DFT results

At the PET-OMat-S (machine-learned potential) level, a (110) slab of Pt5Rh4Zn in P4/mmm, no. 123 (5.8 Å film) shows a surface energy γ of 2.03 J/m2.
At the TASK level, P3Sc4Te in P6_3/mmc, no. 194 shows a mean density of states in a window of roughly ±0.4 eV centred on EF of 0.257 states/eV per atom.
At the r2SCAN level, neutral N in an interstitial position (N_i) in Au2CaZn5 in Immm, no. 71 (24-atom cell, from the pure elements) (remark: doubtful) shows a defect formation enthalpy ΔHf of 0.60 eV.
According to LDA, Te substituting for P in SrAuP in Pmmm (12.5% Te) has a mean density of states in a window of roughly ±0.4 eV centred on EF of 0.252 states/eV per atom.
At the SOGGA level, a (110) slab of CuScY in I4mm, no. 107 (7.0 Å film) shows a mean density of states in a window of roughly ±0.2 eV centred on EF of 1.561 states/eV per atom.
At the HSEsol level, a film with its surfaces parallel to the (11-20) planes of Cs2I3K (about 10 Å thick ({110} on the underlying cubic axes), with Tl for the outermost Cs) shows a calculated energy gap of 3.89 eV.
At the r2SCAN+D3(BJ) level, a neutral Sc vacancy (VSc) in O4Sc2Sr in Cmcm, no. 63 (42-atom cell) shows a M_tot per cell of 3 μB and a maximum local spin moment of 0.805 μB.
According to PET-OMAD-S (machine-learned potential), Cd replacing In (CdIn) in InSn in P-6m2, no. 187 (1 in 18) has a substitution energy of 0.11 eV.